Simulation summary

| Crystal | System | Functional | Remark | Result |
|---|---|---|---|---|
| gaseous NF2 | name: nitrogen difluoride | ωB97X-D3(BJ) | - | N Hirshfeld charge 0.07 e; Hirshfeld charge q(F) per atom -0.04 e; Hirshfeld ρs(N) 0.76; integrated spin density on each F atom (Hirshfeld partitioning) 0.12 |
| gaseous F3NO⁻ | doublet, anion of: trifluoramine oxide | ωB97X-D3(BJ) | - | N Hirshfeld charge 0.16 e; O Hirshfeld charge -0.09 e; lowest Hirshfeld partial charge on any F atom -0.36 e; highest net charge on an individual fluorine atom from Hirshfeld population analysis -0.35 e; Hirshfeld ρs(N) 0.18; Hirshfeld ρs(O) -0.15 |
| gaseous ClNO2⁺ | doublet, in loosely held pieces, cation of: nitryl chloride | ωB97X-D3(BJ) | - | N Hirshfeld charge 0.50 e; Hirshfeld charge q(O) per atom 0.21 e; Cl Hirshfeld charge 0.07 e; Hirshfeld ρs(N) 0.00; integrated spin density on each O atom (Hirshfeld partitioning) 0.00; Hirshfeld ρs(Cl) 1.00 |
| gaseous NHBr2⁺ | doublet, cation of: dibromoamine | ωB97X-D3(BJ) | - | N Hirshfeld charge -0.01 e; H Hirshfeld charge 0.22 e; Hirshfeld charge q(Br) per atom 0.40 e; Hirshfeld ρs(N) 0.50; Hirshfeld ρs(H) 0.02; integrated spin density on each Br atom (Hirshfeld partitioning) 0.24 |
| gaseous NI3 | name: nitrogen triiodide | ωB97X-D3(BJ) | - | N Hirshfeld charge -0.23 e; Hirshfeld charge q(I) per atom 0.08 e |
| gaseous CNMe⁻ | doublet, in loosely held pieces, anion of: methyl isocyanide | ωB97X-D3(BJ) | the ion is at best metastable | N Hirshfeld charge -0.47 e; Hirshfeld ρs(N) 0.00 |
| gaseous NHBr2⁻ | doublet, in loosely held pieces, anion of: dibromoamine | ωB97X-D3(BJ) | - | N Hirshfeld charge -0.23 e; H Hirshfeld charge 0.07 e; lowest Hirshfeld partial charge on any Br atom -0.81 e; highest net charge on an individual bromine atom from Hirshfeld population analysis -0.04 e; Hirshfeld ρs(N) 0.80; Hirshfeld ρs(H) 0.04 |
| gaseous NOI⁺ | doublet, cation of: iodooxonitrogen | ωB97X-D3(BJ) | - | N Hirshfeld charge 0.35 e; O Hirshfeld charge 0.28 e; I Hirshfeld charge 0.37 e; Hirshfeld ρs(N) -0.05; Hirshfeld ρs(O) -0.06; Hirshfeld ρs(I) 1.11 |
| gaseous NC4H8⁺ | singlet, rearranged, cation of: the neutral radical of the pyrrolidino ligand | ωB97X-D3(BJ) | - | N Hirshfeld charge 0.01 e |
| gaseous NH2F | name: fluoroamine | ωB97X-D3(BJ) | - | N Hirshfeld charge -0.15 e; Hirshfeld charge q(H) per atom 0.13 e; F Hirshfeld charge -0.12 e |